r²SCAN+rVV10 run on pristine (-111) facet of m-ZrO2, surface O atom (bonded to 2 Zr, and to Zr of the adsorbate; 0.1 Å above the adsorbate-free surface's top heavy atom) beside intact adsorbed Zr(NMe2)4, surface concentration Γ = 0.75 nm⁻² (remark: at best metastable, as a reacted form is lower) finished: shortest O–Zr bond = 2.07 Å, longest O-Zr bond distance = 2.18 Å, bond length between surface O and adsorbate Zr = 2.19 Å